First-principles data

crystal & space group & system & method & remark & result \\
\hline
zinc blende CdTe & F-43m & Te self-interstitial, net spin 1 μB at charge +1 and 0 μB at charge 0 & r²SCAN & this method missed its lab check & trap level Et − Ev (+1/0) 0.15 eV; trap depth Ec − Et (+1/0) 1.02 eV \\
water-induced Hf–O bond scission in aqueous Hf(OH)3-OHf(OH)3 (a molecular model of HfO2) & - & 6 further explicit waters, in pure water, hydrolysis & ωB97M-V/SMD//B3LYP-D4 & this method missed its lab check; the metal has fewer neighbors than in many solids, so may react far more easily than its film; the metal may hold too few waters; ωB97M-V's barriers on metals are below measured ones; forms with a further bridge, which can be much lower, were left out & maximum Gibbs energy rise from the reactants or any minimum to a later transition state at 25 °C 49.6 kJ mol⁻¹; per-bond log10 TST rate (rate in s⁻¹) in water alone at T = 25 °C 4.1 \\